First-principles data

Task: estimate the r²SCAN+U and HSE06 result for BaFeAs$_2$O$_8$ (space group C2/m).
Answer: electronic contribution to the dielectric constant 4.13, ionic dielectric constant 8.46, n 2.03, n$_{max}$ − n$_{min}$ 0.242, sub-gap reflectivity R 0.116 and electronic polarizability α$_e$ 20.7 Å³ per formula unit

Task: estimate the r²SCAN+rVV10 result for HgZnSe2 (space group I-42d).
Answer: average volume per atom 25.4 Å³/atom